At the r2SCAN level, the (100) facet of monoclinic vanadium oxide V6O13 in C2/m, #12 (O-terminated, with V beneath) shows a work function of 5.86 eV. At the r2SCAN level, the (0001) facet of hexagonal LaPdIn intermetallic in P-62m, #189 (Pd2In3-terminated, with La3Pd beneath) shows a work function of 4.06 eV. According to r2SCAN, the (111) facet of cubic neodymium iridium silicide NdIrSi in P2_13, #198 (terminated by 3 Nd, with 3 Ir beneath) has a work function of 2.74 eV. At the r2SCAN level, the (110) facet of half-Heusler MgCuBi (MgCuBi-terminated, with MgCuBi beneath) shows a work function of 3.96 eV. At the r2SCAN level, the (0001) surface of Y3Mg3IrPdCu in P-6 (ending in Mg3IrPd over Y3Cu) shows a work function of 3.58 eV. According to r2SCAN, the (001) facet of orthorhombic La2PtCu intermetallic in Pmc2_1, #26 (terminated by a half-occupied layer of La, with La and Pt beneath) has a work function of 2.61 eV. At the r2SCAN level, the (100) facet of orthorhombic scandium cobalt phosphide ScCoP in Pnma, #62 (Sc-terminated, with Co beneath) shows a work function of 2.90 eV. According to r2SCAN, the (0001) facet of hexagonal BaPt5 intermetallic in P6/mmm, #191 (terminated by 3 Pt, with BaPt2 beneath) has a work function of 5.56 eV. At the r2SCAN level, the (10-11) facet of CaCu5-type SrPt5 (terminated by a half-occupied layer of Pt, with Pt and SrPt2 beneath) shows a work function of 4.63 eV. According to r2SCAN, the (100) surface of SmCo2In in Pmma (ending in SmCoIn over Co) has a work function of 3.57 eV. At the r2SCAN level, the (0001) facet of Rh3In2S2 shandite (terminated by a half-occupied layer of In, with S beneath) shows a work function of 4.71 eV. At the r2SCAN level, the (001) facet of tetragonal yttrium platinum germanide YPt2Ge2 in P4/nmm, #129 (Y-terminated, with Ge beneath) shows a work function of 2.51 eV.